Calculated properties

## tetragonal CsIBrF in I4/mmm
PBEsol+D3(BJ) results
remark: doubtful: it includes the strain energy of another functional's geometry
alloy formation enthalpy from the P4/mmm parent compounds CsI2F and CsBr2F: -9.487 meV per atom

## tetragonal Ba3CaF8 in I4/mmm
hybrid DFT (HSE06) results
calculated widest gap in the density of states around EF: 8.502 eV
calculated energy of the lowest unoccupied state relative to the highest occupied state: 8.502 eV

## cubic In7Al in Fm-3m, neutral In monovacancy (next to 2 Al and 10 In), Al-rich limit, 32-atom supercell
MACE-MPA-0 (machine-learned potential) results
E_f: 0.37 eV

## hexagonal Y6GaAs2 in P-62m, (10-10) facet, 6.8 Å slab
DFT (r2SCAN) results
surface formation energy: 0.79 J m-2

## Mg9Si5 in P63/m, Hf substituting for Mg (11-fold site), 1 in 18
DFT (r2SCAN) results
unit-cell edge length a: 7.155 Å
length of lattice vector c: 12.23 Å
mean distance between the dopant and its 11 nearest neighbours: 3.043 Å
relative variation of the volume per atom: -0.842 %

## monoclinic Al6P4AsSb in Pm, neutral P monovacancy (site 2 of 4), 48-atom cell, chemical potentials of the pure elements
DFT (PBEsol) results
E_f: 4.10 eV

## D022 TaAl3, Sn dopant on a Ta site, sublattice concentration 1/9
DFT (r2SCAN) results
electronic density of states near the Fermi level (within about 0.4 eV): 0.269 states/eV per atom

## cubic Zr3TiNi4Ge4 in P-43m
PBE0 results
bulk modulus B: 156 GPa

## monoclinic LaRh2PtB in P2/m, Hf dopant on a La site, sublattice concentration 1/6
hybrid DFT (HSE06) results
electronic density of states near the Fermi level (within about 0.4 eV): 0.230 states/eV per atom

## tetragonal La2Mn3RhP4 in P-4m2, Cu dopant on a Mn site (site 3 of 3), sublattice concentration 1/9
r²SCAN+rVV10 results
degree of spin polarisation around EF: -2.64 %
largest on-site spin moment: 3.494 Bohr magnetons

## LaSc5Zn4, (101)-oriented slab, approximately 10 Å thick, indexed in the unit cell of the ordered structure
HISS results
electronic density of states near the Fermi level (within about 0.2 eV): 0.653 states/eV per atom

## tetragonal YSc6Se8 in I4/mmm
DFT (LDA) results
electronic density of states near the Fermi level (within about 0.4 eV): 0.555 states/eV per atom

## rhombohedral MgNi2SbO6 in R3, Cu dopant on a Ni site (site 2 of 2), sublattice concentration 1/8
DFT (PBEsol) results
substitution energy: 0.37 eV

## orthorhombic Ba3ZrTi2O9 in Amm2, neutral Ba monovacancy (site 2 of 2), 30-atom simulation cell
r²SCAN+rVV10 results
M_tot per cell: 2 Bohr magnetons
largest on-site spin moment: 0.398 Bohr magnetons

## tetragonal Fe4NiAl5 in P4/mmm, (110) facet, 4.0 Å slab
DFT (PBEsol) results
total magnetic moment per atom: 0.82 μB per atom

## tetragonal Mg5AgSn4 in P4/mmm, (110) facet, 7.0 Å slab
DFT (r2SCAN) results
average nearest-neighbor distance: 3.039 Å
slab thickness between the outermost nuclei: 5.032 Å
shortest interatomic distance: 2.755 Å

## Ga3AlN2P2 in R3m, (11-20) surface, 8.8 Å film
DFT (PBEsol) results
electron affinity: 4.62 eV

## tetragonal Rh2PtNi in P4/mmm, Ir dopant on a Pt site, sublattice concentration 1/8
DFT (PBEsol) results
substitution energy: 0.17 eV

## Cd3SSeTe in P63mc, (10-10) surface, 7.5 Å film
mBEEF results
remark: doubtful: it includes the strain energy of another functional's geometry
surface formation energy: 0.22 J m-2

## trigonal Ta10Ga6N in P-31m, Ge dopant on a Ga site, sublattice concentration 1/12
r²SCAN+SOC results
remark: doubtful: it includes the strain energy of another functional's geometry
substitution energy: -0.27 eV

## tetragonal BaCaTe4 in P4/nbm
PET-MAD-S 1.6 (machine-learned potential) results
bulk modulus B: 34 GPa

## rhombohedral In4Al3P7 in R3m, neutral P monovacancy (site 5 of 7), 42-atom cell, chemical potentials of the pure elements
DFT (r2SCAN) results
E_f: 2.64 eV

## orthorhombic LaTiO3, Ag dopant on a Ti site, sublattice concentration 1/8
DFT (r2SCAN) results
electronic density of states near the Fermi level (within about 0.4 eV): 0.388 states/eV per atom

## rhombohedral Ge2STe in R3m, neutral S monovacancy, 28-atom simulation cell
DFT (PBEsol) results
average outward displacement of the defect's nearest neighbors: -0.105 Å
largest displacement magnitude among host-lattice atoms: 0.136 Å